Simulation summary

DFT (PBEsol) predicts that the band of the wag of SiH2 bonded to Si (mixed with the wag of H bonded to two Si; one mode per cell) at the reacting site after the step Si2H6(g) → Si2H5* + H* (at the two atoms of one dimer (bare Si and bare Ge)) on Si(001)-2×1 surface without adsorbates (2.4 nm² cell) (remark: the product may have lower forms) has a harmonic wavenumber of 756 cm-1.
rev-vdW-DF2 gives the band of the antisymmetric C-H stretch of CH2 bonded to C and N (2 modes per cell) at the reacting site before the step O-H* + O-Hf(NEtMe)3* → (O)2Hf(NEtMe)2* + HNEtMe (earlier: Hf(NEtMe)4 binds at O-H and loses NEtMe as HNEtMe) on amorphous SiO₂ with 4.1 OH/nm² (1.5 nm² cell) (remark: such values missed their lab check in r2SCAN+rVV10; one small patch, and a learned potential made the glass) a harmonic wavenumber (intensity-weighted mean) of 2878 cm-1.